Ti₆IrCu (Pm-3) by SevenNet-l3i5 (machine-learned potential) => polycrystalline longitudinal elastic wave velocity vl 5.140 km/s, aggregate shear-wave velocity VS 2.377 km/s, θD from the mean sound velocity 318.9 K
fluorite neptunium dioxide by PET-OMat-S (machine-learned potential) => polycrystalline longitudinal elastic wave velocity vl 4.967 km/s, aggregate shear-wave velocity VS 2.605 km/s, θD from the mean sound velocity 367.6 K
MoNi₃ (R-3m) by GGA-PBEsol => polycrystalline longitudinal elastic wave velocity vl 5.701 km/s, aggregate shear-wave velocity VS 2.558 km/s, θD from the mean sound velocity 377.5 K
calcium hexaboride (CaB₆) (Pm-3m) by PET-OMat-S (machine-learned potential) => polycrystalline longitudinal elastic wave velocity vl 9.908 km/s, aggregate shear-wave velocity VS 5.707 km/s, θD from the mean sound velocity 870.6 K [expt.: Debye temperature 700 K (diffraction, x-ray)]
RhNi₇ (Fm-3m) by PET-OMat-S (machine-learned potential) => polycrystalline longitudinal elastic wave velocity vl 5.884 km/s, aggregate shear-wave velocity VS 3.172 km/s, θD from the mean sound velocity 470.0 K
FeIr3 (Pm-3m) by PET-OMat-S (machine-learned potential) => polycrystalline longitudinal elastic wave velocity vl 4.383 km/s, aggregate shear-wave velocity VS 2.913 km/s, θD from the mean sound velocity 394.3 K
Sc₄P₃Bi (Pm-3m) by r²SCAN => polycrystalline longitudinal elastic wave velocity vl 5.896 km/s, aggregate shear-wave velocity VS 3.465 km/s, θD from the mean sound velocity 414.4 K
CaF2-type iron disilicide by r²SCAN => polycrystalline longitudinal elastic wave velocity vl 7.029 km/s, aggregate shear-wave velocity VS 2.774 km/s, θD from the mean sound velocity 401.0 K [expt.: FeSi2 (Cmce): Debye temperature 630 K (0 K, calorimetric, heat capacity)]